Simulation summary

Calculations on the etch step (*O)SiF3 + HCl(g) + NH3(g) → *OH + NH3(g) + SiClF3(g) (HCl breaking the last Si-O back bond, with NH3 as the proton's relay; once the site has reacted with 2 HF) on α-cristobalite SiO2(101) surface with 4.9 single silanols/nm² (computational cell spanning 1.63 nm² in the surface plane) with transition-state theory on rev-vdW-DF2//r²SCAN+rVV10 (remark: r2SCAN+rVV10 missed its lab check on barriers; a higher saddle may lie on the way; a proton is already shared or passed in the adsorbed state; the products lie above the transition state; the saddle covers only a later part of the step) yield a common logarithm of the rate coefficient in s⁻¹ for crossing the barrier from the adsorbed state at 25 °C of -11.9, a common logarithm of the rate coefficient in s⁻¹ for crossing the barrier from the adsorbed state at 250 °C of -1.5 and a common logarithm of the rate coefficient in s⁻¹ for crossing the barrier from the adsorbed state at 600 °C of 4.1.

With transition-state theory on rev-vdW-DF2//r²SCAN+rVV10, we obtain for the etch step (*N)2SiF2 + HF(g) + NH3(g) → (*N)SiF3 + *NH + NH3(g) (HF breaking the Si-N back bond, with NH3 as the proton's relay; once the site has reacted with 1 HF) on amorphous Si3N4 slab bearing 4.3 NH2 and 4.3 NH per square nanometer of surface (fourfold-coordinated Si, initially 1.59/1.60 Å from its F neighbors and 1.71/1.73 Å from its N neighbors, 1.71 Å bond dissociates, 1.16 nm² simulation cell) (remark: r2SCAN+rVV10 missed its lab check on barriers; a lower path may exist; its edge-sharing tetrahedra may be unusually reactive; one patch of a glass that a learned potential made; one site of one small amorphous model; the surface is metastable, as it has a lower form) a common logarithm of the rate coefficient in s⁻¹ for crossing the barrier from the adsorbed state at 25 °C of -4.0, a common logarithm of the rate coefficient in s⁻¹ for crossing the barrier from the adsorbed state at 250 °C of 3.1 and a common logarithm of the rate coefficient in s⁻¹ for crossing the barrier from the adsorbed state at 600 °C of 6.9.